Simulation summary

* perovskite-type SrZrO3 co-doped on the Sr sublattice with 1 La and 1 Li per 8 formula units, lowest arrangement found, stress-free, space group Pm: r²SCAN+rVV10 (remark: not checked against measurements) average distance from Zr to its bonded neighbors 2.097 Å, minimum first-shell bond length R_min of Zr 2.052 Å, effective coordination number (ECN) of zirconium 6, max. Zr displacement from ideal site 0.10 Å, max. O displacement from ideal site 0.58 Å